Calculated properties

| Crystal | Symmetry | System | Method | Remark | Defect formation energy [eV] |
|---|---|---|---|---|---|
| In2NP | Cm | neutral indium vacancy defect (Vac(In)) (site 1 of 6), 36-atom cell, chemical potentials of the pure elements | HSE06 hybrid DFT | doubtful: it includes the strain energy of another functional's geometry | 4.0 |
| Ti2ZnO | P21/m | neutral zinc vacancy defect (Vac(Zn)), 32-atom cell, chemical potentials of the pure elements | r2SCAN meta-GGA | - | 2.2 |
| CaLa2Cu4Si4 | Immm | neutral silicon vacancy defect (Vac(Si)) (3-fold site), 33-atom cell, chemical potentials of the pure elements | MACE-MPA-0 (machine-learned potential) | - | 2.2 |
| FePt3Ni12 | I4/mmm | neutral platinum vacancy defect (Vac(Pt)) (site 2 of 2), 32-atom cell, chemical potentials of the pure elements | MACE-MPA-0 (machine-learned potential) | - | 1.8 |